DFT results

(100) monoclinic CrSe4Te2W2 surface (Pc), Se-terminated, with W, Se and Se beneath / r²SCAN+rVV10 / electron work function: 4.8 eV
K2ZrSi3O9 (P63/m), Al on Zr's site, in the growth that favours it most / r²SCAN with HSE06 band edges (remark: further charges may be stable) / formation energy E_f of the defect with charge +2 for a Fermi level at the top of the valence band: 2.45 eV / formation energy E_f of the defect with charge 0 for a Fermi level at the top of the valence band: 1.52 eV / formation energy E_f of the defect with charge -1 for a Fermi level at the top of the valence band: 3.68 eV
beta-magnesium molybdate, O(i) / r²SCAN with HSE06 band edges (remark: further charges may be stable) / PL FWHM (300 K, hole capture, initial charge -2): 0.67 eV
zinc-blende GeSi (F-43m), neutral Ge vacancy, Ge-rich / DFT-r2SCAN (remark: ends as Si on Ge's site beside a vacancy of Si) / formation energy without structural relaxation: 4.25 eV / ΔM_net: 0.0 Bohr magnetons
Sr2CaI6 (C2/m) / r²SCAN+rVV10 / Ca–I nearest-neighbor distance: 3.14 Å / Sr–I nearest-neighbor distance: 3.27 Å
(10-11) hexagonal CeGa2 surface (P6/mmm), Ga-terminated, with Ce beneath / DFT-r2SCAN / outward displacement of the outermost Ga atoms relative to the slab centre: -0.17 Å
(001) tetragonal AlLa2Zn surface (P4/mmm), terminated by half a plane of Zn, with La beneath / DFT-r2SCAN / average surface stress (fxx + fyy)/2 (positive in tension): 0.5 N/m
high-temperature clinoenstatite (magnesium metasilicate), V(O), crystallographic site 8f, atomic coordinates (0.12, 0.25, 0.16) / DD-RSH-CAM (remark: further charges may be stable) / charge-state transition level (2+/0) referenced to the VBM: 5.36 eV / charge-state transition level (2+/0) under the CBM: 3.72 eV